DFT results

TiZrCSe (space group P-6m2, no. 187) by PBEsol => lowest zone-centre optic mode frequency (negative when imaginary) 115.8 cm^-1, ab-plane electron-phonon resistivity at 300 K 15.82 micro-ohm cm, c-axis ρ_e-ph at 300 K 25.38 micro-ohm cm, EPC constant λ 0.122, electron mean free path λ (300 K) 20.73 nm